Q: What does PBE give for Al4MoTi [P2/m]?
A: The volume is 16 Å³/atom.

Task: estimate the SevenNet-0 (machine-learned potential) result for HgZnSTe [P3m1].
Answer: volume 28 Å³/atom